First-principles data

formula; system; method; result
gaseous SiCp(OMe)3; -; PBE0-D3(BJ); "shortest Si-C bond length (center to ligand) 1.884 Å; max. Si-C bond length (central atom to ligand) 3.571 Å; Si-O bond length (central atom to ligand) 1.628 Å; IAO partial charge of the central Si atom 1.71 e; QTAIM charge on the central Si 3.17 e"
gaseous SiMe2(tBu)⁻; singlet, anion of: (tert-butyl)dimethylsilicon; ωB97X-D3(BJ); "min. Si-C distance (centre to ligand) 1.950 Å; longest centre–ligand distance r_max(Si–C) 1.987 Å; smallest C–Si–C bond angle 97 deg; max. bond angle C-Si-C 101 deg"
gaseous SiEt2⁺; doublet, cation of: diethylsilicon; ωB97X-D3(BJ); "min. Si-C distance (centre to ligand) 1.820 Å; longest centre–ligand distance r_max(Si–C) 1.855 Å; angle C-Si-C 121 deg"
gaseous SiCpMe3; -; PBE0-D3(BJ); "shortest Si-C bond length (center to ligand) 1.874 Å; max. Si-C bond length (central atom to ligand) 3.583 Å; IAO partial charge of the central Si atom 1.20 e; QTAIM charge on the central Si 2.82 e"